Simulation summary

crystal & case & method & remark & result \\
\hline
dissociation of adsorbed Si$_3$H$_8$ into SiH$_3$SiHSiH$_3$* and H* on the Ru/Si-terminated (110) surface of CsCl-type RuSi at an extra Si precoverage of 14.4 nm⁻² & simulation cell of 0.97 nm² in the surface plane & RPBE//rev-vdW-DF2 & the surface itself rearranges; the reactant is unbound in this method, so this means little & E$_{TS}$ − E$_{IS}$, with the adsorbed reactant as initial state 0.67 eV \\
aqueous cleavage of the Si-N bond of Si(OSi(OH)3)(OH)2-NHSiH3 (a cluster model of nitride with silica on it) by H2PO4⁻ & associative pathway, 3 additional explicit waters, etchant concentration 1 mol/L & PBE0-D3(BJ)/SMD//B3LYP-D4 & this method missed its lab check & free energy of the pre-reaction complex with respect to the isolated reactants at 25 °C -15.8 kJ/mol; ΔG‡(TS1) vs. separated reactants (Si–O formation, 25 °C) 31.4 kJ/mol; Gibbs free energy of the intermediate (adduct) relative to the separated reactants at 25 °C -11.2 kJ/mol; relative free energy of TS2 at 25 °C (Si-N cleavage, separated reactants taken as zero) -1.8 kJ/mol; Gibbs free energy of the product complex relative to the separated reactants at 25 °C -51.4 kJ/mol \\